{"formula": "Mo (molybdenum)", "sg": "Im-3m, cubic", "case": "brittle cleavage along a (100) sheet of Ta solutes occupying Mo lattice sites, 2.52 Ta atoms/nm² (1 per 4 primitive surface cells), charge-neutral supercell, cleaved between atomic layers 1.58 Å apart", "xc": "DFT-r2SCAN", "remark": "this method missed its lab check; may be of another magnetic state; r2SCAN probably overstates the clean faces' magnetism", "change in the relaxed work of separation per Ta atom (its segregation energy from the crystal to the new surface, negative if it embrittles) [eV]": 0.30, "relative change in the relaxed work of separation (from the pure crystal's) [%]": 1.8}
{"formula": "TiN", "sg": "Fm-3m", "case": "cleavage through a sheet of Ta on Ti sites in the (100) plane, 2.79 Ta per nm² or 1 per 4 primitive cells of the plane, neutral cell, cut between atomic planes 2.12 Å apart, with Ti and N outermost on both sides", "xc": "DFT-r2SCAN", "remark": "not checked against measurements", "change in the relaxed work of separation per Ta atom (its segregation energy from the crystal to the new surface, negative if it embrittles) [eV]": -0.22, "relative change in the relaxed work of separation (from the pure crystal's) [%]": -3.3, "relaxed work of separation (both faces together) [J/m²]": 2.86}
{"formula": "Cu (copper)", "sg": "Fm-3m, cubic", "case": "brittle cleavage along a (100) sheet of Ta solutes occupying Cu lattice sites, 3.92 Ta atoms/nm² (1 per 4 primitive surface cells), charge-neutral supercell, cleaved between atomic layers 1.79 Å apart", "xc": "DFT-r2SCAN", "remark": "this method missed its lab check", "change in the relaxed work of separation per Ta atom (its segregation energy from the crystal to the new surface, negative if it embrittles) [eV]": 0.49, "relative change in the relaxed work of separation (from the pure crystal's) [%]": 8.9}